Computed values

vdW-DF-cx gives NaLi2Y3S6 (C2/m) a ΔHf of -2.11 eV atom⁻¹.
AM05 gives Ti7GaN2 (titanium gallium nitride) (Fm-3m) a ΔHf of -0.93 eV atom⁻¹.
SCAN+rVV10 predicts that Sr2CaIrS6 (strontium calcium iridium sulfide) (P21/c) (remark: doubtful: it includes the strain energy of another functional's geometry) has a ΔHf of -1.46 eV atom⁻¹.
HSE predicts that AgZn5 (I4/mcm) has a ΔHf of 0.08 eV atom⁻¹.
SevenNet-l3i5 (machine-learned potential) gives BaPbZr2O6 (barium lead zirconium oxide) (Pmm2) a ΔHf of -2.82 eV atom⁻¹.
GGA-PBEsol predicts that ordered Cd0.25Zn0.75O (Cm) has a ΔHf of -1.34 eV atom⁻¹.
r²SCAN predicts that intermetallic Fe7GaAl4 (P-3m1) has a ΔHf of -0.17 eV atom⁻¹.
MACE-MPA-0 (machine-learned potential) predicts that WVS2Se2 (P3m1) (remark: doubtful: it includes the strain energy of another functional's geometry) has a ΔHf of -0.58 eV atom⁻¹.
WC gives Ba2Pt4CuGe3 (barium platinum copper germanide) (P-4m2) (remark: doubtful: it includes the strain energy of another functional's geometry) a ΔHf of -0.67 eV atom⁻¹.
GAM predicts that intermetallic Co2Pt2Cu3 (R3m) (remark: doubtful: it includes the strain energy of another functional's geometry) has a ΔHf of 0.09 eV atom⁻¹.
rSCAN predicts that Mg2VO3 (magnesium vanadium oxide) (P-3m1) (remark: doubtful: a missing or small moment may come from starting with too little spin, or none) has a ΔHf of -2.63 eV atom⁻¹.
HSE predicts that CaCoNiSi2 (calcium cobalt nickel silicide) (Imma) (remark: doubtful: it includes the strain energy of another functional's geometry) has a ΔHf of -0.50 eV atom⁻¹.